Computed values

crystal & theory & remark & segregation energy of the defect from the NiAl lattice interior (negative = trapped at the boundary) [eV] \\
\hline
diffusion of the pair of substitutional Ti and a vacancy on Ni sites along the Σ5 (310)[001] symmetric tilt grain boundary in CsCl-type NiAl & r2SCAN & not checked against measurements & -2.04 \\